crystal & symmetry & method & result \\
\hline
La$_3$Ga$_2$CrO$_9$ & P$\bar{3}$m1 & r²SCAN+U & VB1–VB2 splitting in the spin channel of the VBM 0.05 eV \\
Sr2YBiCu2O7 & Ima2 & r²SCAN & VB1–VB2 splitting in the spin channel of the VBM 0.00 eV \\
OsBr$_5$ & P$\bar{1}$ & r²SCAN+rVV10 & VB1–VB2 splitting in the spin channel of the VBM 0.00 eV \\
Sr$_3$RhCmO$_6$ & R$\bar{3}$c & r²SCAN & VB1–VB2 splitting in the spin channel of the VBM 0.19 eV \\
BiFeO3 & C2/m & r²SCAN+U & VB1–VB2 splitting in the spin channel of the VBM 0.17 eV \\
Nd3RuO7 & Amm2 & r²SCAN & VB1–VB2 splitting in the spin channel of the VBM 0.00 eV \\
Cs$_2$NpF$_8$ & I4/mmm & r²SCAN & VB1–VB2 splitting in the spin channel of the VBM 1.36 eV; energy separation between the spin-up and spin-down valence-band maxima 1.45 eV \\
CaMn$_4$O$_8$ & P$\bar{1}$ & r²SCAN+U & VB1–VB2 splitting in the spin channel of the VBM 1.48 eV \\
Ba$_2$Fe$_2$P$_2$N & C2/m & r²SCAN & VB1–VB2 splitting in the spin channel of the VBM 0.00 eV \\
C$_{16}$H$_{20}$Cl$_2$CuN$_8$O$_6$ & P$\bar{1}$ & r²SCAN+rVV10 & VB1–VB2 splitting in the spin channel of the VBM 0.69 eV; energy separation between the spin-up and spin-down valence-band maxima 0.14 eV \\
CaPdIO$_6$ & P$\bar{3}$1c & r²SCAN & VB1–VB2 splitting in the spin channel of the VBM 0.00 eV \\
Na3FeRh2O6 & C2/m & r²SCAN+U & VB1–VB2 splitting in the spin channel of the VBM 0.03 eV \\
FeAu$_2$ScO$_6$ & C2/c & r²SCAN+U & VB1–VB2 splitting in the spin channel of the VBM 0.00 eV \\
FeHCl4 & P21/m & r²SCAN+U+rVV10 & VB1–VB2 splitting in the spin channel of the VBM 0.00 eV \\
Sr2CoO4 & P21/c & r²SCAN+U & VB1–VB2 splitting in the spin channel of the VBM 0.00 eV \\
Ca$_3$NpO$_6$ & R$\bar{3}$ & r²SCAN & VB1–VB2 splitting in the spin channel of the VBM 0.80 eV; energy separation between the spin-up and spin-down valence-band maxima 0.01 eV \\
Na$_2$Fe$_3$F$_8$ & C2/m & r²SCAN+U & VB1–VB2 splitting in the spin channel of the VBM 0.11 eV; energy separation between the spin-up and spin-down valence-band maxima 1.58 eV \\
Na$_4$CuPoO$_6$ & C2/c & r²SCAN & VB1–VB2 splitting in the spin channel of the VBM 0.00 eV \\
Ag$_5$Rh$_2$F$_{12}$ & C2/m & r²SCAN & VB1–VB2 splitting in the spin channel of the VBM 0.03 eV \\
TlAgFeCl$_5$ & C2/c & r²SCAN+U+rVV10 & VB1–VB2 splitting in the spin channel of the VBM 0.02 eV \\
Rb$_4$Mg$_3$MnF$_{12}$ & Im$\bar{3}$m & r²SCAN+U & VB1–VB2 splitting in the spin channel of the VBM 0.00 eV; energy separation between the spin-up and spin-down valence-band maxima 2.42 eV \\
NpPu$_4$O$_{10}$ & I4/m & r²SCAN & VB1–VB2 splitting in the spin channel of the VBM 0.00 eV; energy separation between the spin-up and spin-down valence-band maxima 1.99 eV \\
CdNi$_4$O$_8$ & R$\bar{3}$m & r²SCAN+U & VB1–VB2 splitting in the spin channel of the VBM 0.45 eV \\
Ba$_2$Co(BO$_3$)$_2$ & C2/m & r²SCAN+U & VB1–VB2 splitting in the spin channel of the VBM 0.22 eV \\
MnTiO$_3$ & C2/m & r²SCAN+U & VB1–VB2 splitting in the spin channel of the VBM 0.04 eV \\
Cs$_3$VOF$_5$ & I4mm & r²SCAN+U & VB1–VB2 splitting in the spin channel of the VBM 2.32 eV; energy separation between the spin-up and spin-down valence-band maxima 2.44 eV \\
Gd(SH)S & P2$_1$/m & r²SCAN & VB1–VB2 splitting in the spin channel of the VBM 0.09 eV \\
Pu$_2$Cl$_2$F$_3$ & C2/m & r²SCAN & VB1–VB2 splitting in the spin channel of the VBM 0.00 eV \\
LiAc3V2O9 & C2 & r²SCAN+U & VB1–VB2 splitting in the spin channel of the VBM 0.06 eV \\
NaIrCl$_6$ & C2/c & r²SCAN+rVV10 & VB1–VB2 splitting in the spin channel of the VBM 0.13 eV \\
Fe2IrCl8 & Cm & r²SCAN+U+rVV10 & VB1–VB2 splitting in the spin channel of the VBM 0.02 eV \\
Na$_5$PuS$_5$ & C2/m & r²SCAN & VB1–VB2 splitting in the spin channel of the VBM 0.00 eV \\